Calculated properties

HSE06 gives Cs3CrSe4 (space group #39) a computed direct band gap of 0.71 eV.

HSE06 gives NaBrCl3 (space group P1) a computed direct band gap of 3.35 eV and a computed band gap with SOC of 3.28 eV.

HSE06 gives SnWO4 (tin tungstate) (space group #14) a computed direct band gap of 3.17 eV, a computed band gap with SOC of 3.10 eV and a computed minimum direct band gap with spin-orbit coupling of 3.14 eV. Experiment gives SnWO4 (β, P213) an optical gap of 2.91 eV (powder, microcubes). Experiment gives SnWO4 (β, cubic, P213) a band gap of 2.6 eV.

HSE06 predicts that RbPdHCl6 (space group P-1) has a computed direct band gap of 2.33 eV and a computed band gap with SOC of 2.06 eV.

HSE06 gives Fr3MoF6 (space group #225) a computed direct band gap of 3.13 eV.

HSE06 gives Cs2Mg(H2P2O7)2·2H2O (space group #2) a computed direct band gap of 7.32 eV and a computed band gap with SOC of 7.30 eV.

HSE06 gives MgZnSe2 (space group P3m1) a computed direct band gap of 2.78 eV, a computed band gap with SOC of 2.64 eV and a computed minimum direct band gap with spin-orbit coupling of 2.64 eV.

HSE06 gives SrV2O6 (strontium metavanadate) (space group #162) a computed direct band gap of 3.06 eV and a computed band gap with SOC of 2.98 eV.

GW (G₀W₀@r2SCAN) gives ZnMo2O4 (space group Fd-3m) a computed direct band gap of 1.99 eV, a computed band gap with SOC of 1.99 eV, a Z_VBM of 0.72 and a quasiparticle weight at the conduction band minimum of 0.73.

HSE06 predicts that C14H8N2O4 (space group #7) has a computed direct band gap of 3.24 eV and a computed band gap with SOC of 2.97 eV.

HSE06 gives KNaRuF6 (space group #163) a computed direct band gap of 2.49 eV.

HSE06 predicts that LiPbYS3 (space group C2/m) has a computed direct band gap of 2.53 eV, a computed band gap with SOC of 2.11 eV and a computed minimum direct band gap with spin-orbit coupling of 2.25 eV.